DFT results

When La3AsBr3 (No. 221) is calculated with r2SCAN+rVV10, the density is 5.44 g/cm³, the energy above competing phases is 82 meV/atom, the cohesive energy is 4.74 eV/atom and the states at Fermi level is 0.50 per eV per atom.
We ran r2SCAN+rVV10 on B2TeO6 (No. 2) and found that its density is 4.29 g/cm³ and its cohesive energy is 5.42 eV/atom.